First-principles data

sodium monoxide (#224) / revPBE / second-order elastic constant C11 24.48 GPa / second-order elastic constant C12 28.28 GPa / second-order elastic constant C44 14.21 GPa